Computed values

According to MACE-MPA-0 (machine-learned potential), BaAu2Bi4 [P42/mnm] has a bulk modulus B$_{0}$ of 49 GPa.
At the PBEsol level, CuPtF$_{6}$ [R-3, #148] (remark: without LO-TO splitting) shows a highest phonon wavenumber at q = 0 (without LO–TO splitting) of 557 cm-1.
According to OFR2, a (001) film of YAgS2 (about 12 Å thick (on the ordered crystal's own axes), with Te for the outermost S) has a calculated E$_{g}$ of 1.74 eV.
At the HSE06 level, a FePdNi(1 0 0) slab [I4mm, #107] (film thickness 5.2 Å) shows a near-Fermi-level density of states (DOS, window half-width ≈ 0.2 eV) of 0.443 states/eV per atom and a spin polarisation near the Fermi level of -33.83 %.
According to vdW-DF2, a neutral niobium vacancy defect (VNb) (site 4 of 5) in TaNb$_{14}$Rh [P4/mmm, #123] (32-atom host supercell) has a near-Fermi-level density of states (DOS, window half-width ≈ 0.4 eV) of 1.062 states/eV per atom.
At the BLYP level, Y$_{2}$P$_{2}$TeSe [P-1, #2] shows a near-Fermi-level density of states (DOS, window half-width ≈ 0.4 eV) of 0.225 states/eV per atom.
At the PET-OMat-S (machine-learned potential) level, Ag4CuNiAl2Te8 [C2] shows a formation energy from the elements of -0.17 eV/atom.
According to HISS, WPd$_{6}$Zn [P4/mmm, #123] has a near-Fermi-level density of states (DOS, window half-width ≈ 0.4 eV) of 0.231 states/eV per atom.
According to HSEsol, a LaNiSb(11-20) slab [P6$_{3}$/mmc, #194] (film thickness 8.7 Å) (remark: doubtful: this k-mesh is coarse for a metal) has a CBM depth below vacuum of 3.62 eV.
At the r2SCAN level, neutral zinc on the rhodium site (ZnRh) in Sc$_{2}$Rh$_{4}$ZnGa [P4/mmm, #123] (32-atom host supercell) shows an average displacement of first-nearest-neighbor atoms away from the defect site of 0.049 Å and a largest displacement magnitude among host-lattice atoms of 0.073 Å.
At the HISS level, BaNi4Ga6 [P-6m2] shows a near-Fermi-level density of states (DOS, window half-width ≈ 0.4 eV) of 0.279 states/eV per atom.
At the HSE06 level, HfZr$_{2}$Ti$_{3}$N$_{6}$ [P2/m, #10] shows a near-Fermi-level density of states (DOS, window half-width ≈ 0.4 eV) of 0.343 states/eV per atom.
At the r2SCAN level, HfTaSb$_{2}$ [P2$_{1}$, #4] shows a ρ of 11.99 g/cm3, an average nearest-neighbor distance ⟨d$_{NN}$⟩ of 2.839 Å, a unit-cell edge length a of 5.506 Å, a cell parameter along the b axis of 5.508 Å, a cell parameter along the c axis of 5.507 Å and a ∠(a, c) of the conventional cell of 91.01 °.
According to PBEsol, TiNbRuAl$_{5}$ [P4/mmm, #123] has a near-Fermi-level density of states (DOS, window half-width ≈ 0.4 eV) of 0.649 states/eV per atom.
According to PBEsol, the (100) surface of CaPdBN [P4/nmm] (16.8 Å film) has a surface formation energy of 1.39 J/m^2.
According to r2SCAN, the (010) surface of Ta3W2Mo2 [P-1] (6.0 Å film) (remark: doubtful: a label or description may not fit the structure that was computed) has an E$_{vac}$ − E$_{F}$ of 4.40 eV.
According to PBEsol, the (001) surface of PdAu2Al6 [Immm] (12.6 Å film) has a near-Fermi-level density of states (DOS, window half-width ≈ 0.2 eV) of 0.393 states/eV per atom.
At the PBEsol+D3 level, the (100) surface of SnTe3 [P4/nmm] (6.6 Å film) shows an E$_{vac}$ − E$_{F}$ of 4.31 eV.
At the HSE12s level, a MnSn$_{4}$Te$_{5}$(1 1 0) slab [I4, #79] (film thickness 6.9 Å) (remark: not the ground state) shows a largest atomic spin magnetic moment of 4.699 Bohr magnetons.
At the r2SCAN level, a Cs$_{2}$SrZn$_{2}$Se$_{4}$(0 1 0) slab [C2/m, #12] (film thickness 8.5 Å) shows a surface formation energy of 0.45 J/m^2.
At the LDA level, a NbW$_{4}$Mo$_{5}$(1 0 1) slab [P4/mmm, #123] (film thickness 9.3 Å) shows a calculated E$_{g}$ of 0.00 eV.
According to HSEsol, CaFe$_{3}$O$_{4}$ [Pm-3m, #221] has a largest atomic spin magnetic moment of 3.695 Bohr magnetons.
At the r2SCAN level, a Hf$_{4}$NbN$_{5}$(0 0 1) slab [I4/m, #87] (film thickness 9.0 Å) shows a surface formation energy of 1.69 J/m^2.
At the rVV10 level, Ta2W2O11 [R-3m] shows a bulk modulus B$_{0}$ of 55 GPa.
At the PBEsol level, V5Pd [C2/m] (remark: without LO-TO splitting) shows a highest phonon wavenumber at q = 0 (without LO–TO splitting) of 326 cm-1.
According to MS0, Ti4MoRh11 [Ama2] (far pair) (remark: doubtful: it includes the strain energy of another functional's geometry) has a pair interaction energy E$_{int}$ (negative values indicate attraction) of 0.235 eV.
According to HSE06, a MgNi$_{3}$(0001) slab [P6$_{3}$/mmc, #194] (film thickness 8.2 Å) has a near-Fermi-level density of states (DOS, window half-width ≈ 0.2 eV) of 0.263 states/eV per atom, a spin polarisation near the Fermi level of -7.35 % and a largest atomic spin magnetic moment of 0.997 Bohr magnetons.
According to PBEsol, a cadmium atom occupying a copper lattice site (CdCu) in Pd$_{5}$AuCu$_{2}$ [I4/mmm, #139] (12.5% Cd doping) has a near-Fermi-level density of states (DOS, window half-width ≈ 0.4 eV) of 0.870 states/eV per atom.
At the PBEsol level, a magnesium atom occupying an indium lattice site (MgIn) in Zr$_{2}$InC [R-3m, #166] (1 in every 7 substituted) shows a near-Fermi-level density of states (DOS, window half-width ≈ 0.4 eV) of 0.412 states/eV per atom.
At the r2SCAN level, a silicon atom occupying an arsenic lattice site (SiAs) (site 1 of 4) in In$_{5}$GaAs$_{4}$Sb$_{2}$ [P3m1, #156] (1 in every 12 substituted) shows a substitution energy of 1.51 eV.
At the SevenNet-0+D3(BJ) (machine-learned potential) level, an antimony atom occupying a sulfur lattice site (SbS) (site 5 of 5) in Mg$_{3}$Zn$_{5}$S$_{5}$Te$_{3}$ [P3m1, #156] (1 in every 15 substituted) shows a substitution energy of 2.00 eV.
According to HLE16, a BaSrMgAs$_{2}$(1 0 0) slab [Cmc2$_{1}$, #36] (film thickness 9.0 Å) has a CBM depth below vacuum of 2.57 eV.